{"formula": "solute Zr atom at the [001] symmetric tilt CSL boundary Σ17(410) in fcc Cu", "case": "one segregated atom for every 0.79 nm² of boundary", "xc": "RPBE", "remark": "only its sign in r2SCAN was checked against measurements", "Rice-Wang ΔW_sep per solute, most favorable free-surface site on either side of the fracture (< 0 embrittling) [eV]": 1.34}